Simulation summary

Calculations on potassium tantalum bismuth oxide (K3Ta2BiO9) (P-3m1, #164) with r2SCAN (remark: without LO-TO splitting) yield an ω_max(Γ) of 884 cm^-1.

Calculations on hafnium indium nitride (Hf2InN) (R3m, #160) with AM05 yield a N(E) within ~0.2 eV of EF of 0.360 states/eV per atom, a ⟨vF⟩ of 4.875 10⁵ m/s and an energy difference ΔE with respect to the P63/mmc phase of 14.91 meV/atom.